Simulation summary

the gas-phase dissociative electron attachment e⁻ + HfCpCl2 → HfCl2 + Cp⁻ by r2SCAN-D4//ωB97X-D3(BJ) (remark: not checked against measurements) → thermochemical threshold energy at 0 K 3.00 eV
the gas-phase dissociative electron attachment e⁻ + SiMeBr2 → SiBr2 + CH3⁻ by r2SCAN-D4//ωB97X-D3(BJ) (remark: not checked against measurements) → thermochemical threshold energy at 0 K 2.25 eV
gas-phase dissociative ionization e⁻ + P(OEt)3 → P(OEt)2 + OEt⁺ (rearranged) + 2 e⁻ by r2SCAN-D4//ωB97X-D3(BJ) (remark: not checked against measurements) → thermochemical threshold energy at 0 K 10.07 eV
the gas-phase dissociative electron attachment e⁻ + Sn(OH)(acac) → Sn(OH) + acac⁻, acac: acetylacetonato by PBE0-D3(BJ)//ωB97X-D3(BJ) (remark: not checked against measurements) → thermochemical threshold energy at 0 K 1.15 eV
gas-phase ion-pair formation e⁻ + Sb(OEt)2 → Sb(OEt)⁻ + OEt⁺ (rearranged) + e⁻ by PBE0-D3(BJ)//ωB97X-D3(BJ) (remark: not checked against measurements) → thermochemical threshold energy at 0 K 7.95 eV
gas-phase dissociative ionization e⁻ + SnCl3(OPh) → SnCl2(OPh)⁺ (rearranged) + Cl + 2 e⁻ by B2GP-PLYP-D3(BJ)//ωB97X-D3(BJ) (remark: not checked against measurements) → thermochemical threshold energy at 0 K 10.80 eV
gas-phase dissociative electron attachment e⁻ + nPrOH → CH2CH2OH⁻ + CH3, parent molecule: 1-propanol by ωB97M-V//ωB97X-D3(BJ) (remark: not checked against measurements) → thermochemical threshold energy at 0 K 3.17 eV
gas-phase dissociative electron attachment e⁻ + AsH2(OiPr) → AsH(OiPr)⁻ + H by r2SCAN-D4//ωB97X-D3(BJ) (remark: not checked against measurements) → thermochemical threshold energy at 0 K 1.87 eV
gas-phase dissociative electron attachment e⁻ + SbHMe → SbMe⁻ + H by CCSD(T)//ωB97X-D3(BJ) (remark: not checked against measurements) → thermochemical threshold energy at 0 K 1.58 eV
gas-phase dissociative electron attachment e⁻ + SiH3(NEt2) → SiH2(NEt2)⁻ + H by CCSD(T)//ωB97X-D3(BJ) (remark: not checked against measurements) → thermochemical threshold energy at 0 K 2.65 eV
dissociative attachment process e + CuFCl → Cl + CuF⁻ in the gas phase by PBE0-D3(BJ)//ωB97X-D3(BJ) (remark: not checked against measurements) → thermochemical threshold energy at 0 K 1.70 eV
the gas-phase dissociative electron attachment e⁻ + SiH(OH)2 → SiH(OH) + OH⁻ by CCSD(T)//ωB97X-D3(BJ) (remark: not checked against measurements) → thermochemical threshold energy at 0 K 2.14 eV
gas-phase dissociative ionization e⁻ + BH2Me → BH2 + CH3⁺ + 2 e⁻ by ωB97M-V//ωB97X-D3(BJ) (remark: not checked against measurements) → thermochemical threshold energy at 0 K 14.31 eV
dissociative electron capture by gaseous WH2F4 to give WH2F3 + F⁻ by ωB97M-V//ωB97X-D3(BJ) (remark: not checked against measurements) → thermochemical threshold energy at 0 K 1.45 eV
dissociative electron capture by gaseous HOI to give OH + I⁻ by B2GP-PLYP-D3(BJ)//ωB97X-D3(BJ) (remark: not checked against measurements) → thermochemical threshold energy at 0 K -1.00 eV
dissociative electron capture by gaseous SiHFI to give SiHF + I⁻ by ωB97M-V//ωB97X-D3(BJ) (remark: not checked against measurements) → thermochemical threshold energy at 0 K -1.23 eV